DFT results

| Compound | Symmetry | Case | Theory | Result |
|---|---|---|---|---|
| HfZr5In4 | P4/mmm | - | HISS | density of states within about 0.2 eV of the Fermi level 0.535 states/eV per atom |
| VPd2NiGe2 | P21/m | (100) surface, 18.6 Å film | r2SCAN | density of states within about 0.2 eV of the Fermi level 0.618 states/eV per atom |
| Zr<sub>5</sub>RuFe<sub>4</sub> | P4/mmm, #123 | (110) surface plane, d<sub>slab</sub> = 8.9 Å | r2SCAN | density of states within about 0.2 eV of the Fermi level 0.870 states/eV per atom; spin polarisation near the Fermi level -39.37 %; largest spin moment on one atom 2.605 μB |
| Ca<sub>4</sub>Zn<sub>3</sub>Sn | R-3m, #166 | (10-10) surface plane, d<sub>slab</sub> = 6.0 Å | HSE06 | density of states within about 0.2 eV of the Fermi level 0.390 states/eV per atom |
| Co3Zn | P-6m2 | (11-20) surface, 7.5 Å film | r²SCAN+rVV10 | density of states within about 0.2 eV of the Fermi level 0.687 states/eV per atom; largest spin moment on one atom 2.096 μB |
| HfTaNb | I4mm, #107 | (100) surface plane, d<sub>slab</sub> = 6.7 Å | HISS | density of states within about 0.2 eV of the Fermi level 0.889 states/eV per atom |
| La<sub>4</sub>YSe<sub>5</sub> | I4/m, #87 | (001) surface plane, d<sub>slab</sub> = 6.0 Å | LDA | density of states within about 0.2 eV of the Fermi level 0.428 states/eV per atom |
| La<sub>2</sub>PtAl | R3m, #160 | (11-20) surface plane, d<sub>slab</sub> = 6.8 Å | r²SCAN+rVV10 | density of states within about 0.2 eV of the Fermi level 0.978 states/eV per atom |
| TiRh | Cmcm, #63 | (001) surface plane, d<sub>slab</sub> = 8.5 Å | r2SCAN | density of states within about 0.2 eV of the Fermi level 0.758 states/eV per atom |
| Mn<sub>2</sub>Ga<sub>2</sub>Si | P-3m1, #164 | - | r2SCAN | density of states within about 0.2 eV of the Fermi level 0.469 states/eV per atom; spin polarisation near the Fermi level -42.79 %; largest spin moment on one atom 2.584 μB |
| ScMnGe | P4/nmm, #129 | (001) surface plane, d<sub>slab</sub> = 13.4 Å | r2SCAN | density of states within about 0.2 eV of the Fermi level 0.423 states/eV per atom; spin polarisation near the Fermi level -15.30 %; largest spin moment on one atom 2.494 μB |
| NiSnSb | R-3m, #166 | (0001) surface plane, d<sub>slab</sub> = 21.1 Å | LDA | density of states within about 0.2 eV of the Fermi level 0.517 states/eV per atom |